Computed values

| formula | symmetry | theory | remark | result |
|---|---|---|---|---|
| Ca$_{2}$Ge$_{4}$Mn$_{4}$Th | No. 139 | DFT-r2SCAN | - | largest atom-resolved magnetic moment 3.68 Bohr magnetons; magnetization 0.00 T; absolute spin polarisation at the Fermi level 0.0 %; lowest energy among non-FM spin configurations, referenced to FM -165 meV per magnetic atom |
| CeCs$_{3}$F$_{6}$ | No. 225 | r2SCAN+U | the magnetic order is undecided | largest atom-resolved magnetic moment 0.93 Bohr magnetons; magnetization 0.04 T; lowest energy among non-FM spin configurations, referenced to FM 0.0 meV per magnetic atom |